Calculated properties

When CuCd2GaTe4 (space group I-42m) is calculated with r2SCAN+rVV10, the minimum optical phonon frequency at q = 0 is 43 1/cm, the maximum zone-center phonon frequency with LO-TO splitting is 206 1/cm and the 1/ε_∞ − 1/ε_0 is 0.0226. When Ca3AgHf3F20 (space group P63/m) is calculated with r2SCAN meta-GGA, the minimum optical phonon frequency at q = 0 is -32 1/cm.